Calculated properties

| Formula | System | Theory | Remark | Result |
|---|---|---|---|---|
| antiparallel bilayer of H-WTe2 in AbA AcA stacking | sites lettered from the bottom, anions in capitals | HSE06-D3(BJ) on r2SCAN+rVV10 geometries | not checked against measurements; sensitive to the layer spacing, which this method didn't relax | relative stacking energy (AbA BaB set to zero) 199.34 meV per unit cell |
| bilayer of H-WSeTe (Se-W-Te from the bottom) on H-WSeTe (Te-W-Se from the bottom) midway between AbA BaB and AbA CbC stacking | sites lettered from the bottom, anions in capitals | HSE06-D3(BJ) on r2SCAN+rVV10 geometries | not checked against measurements; sensitive to the layer spacing, which this method didn't relax | relative stacking energy (AbA BaB set to zero) 35.08 meV per unit cell |
| bilayer of H-MoSeTe (Se-Mo-Te from the bottom) midway between AbA BaB and AbA CbC stacking | sites lettered from the bottom, anions in capitals | optB86b-vdW | not checked against measurements; sensitive to the choice of valence shells | relative stacking energy (AbA BaB set to zero) 30.91 meV per unit cell; perpendicular distance between facing atomic planes of neighbouring layers 3.446 angstrom |